Computed values

DFT (r2SCAN) predicts that Au<sub>2</sub>Pd<sub>8</sub>As (P4/mmm) has a V/N of 15.8 Å³/atom.
r²SCAN+U predicts that Np(SO4)2 (C2/m) has a V/N of 11.8 Å³/atom.
DFT (r2SCAN) predicts that La3Mg3Pt2In (P-62m) has a V/N of 24.8 Å³/atom.
DFT (r2SCAN) predicts that Ga<sub>2</sub>Co<sub>2</sub>CaB (P4/mmm) has a V/N of 14.1 Å³/atom.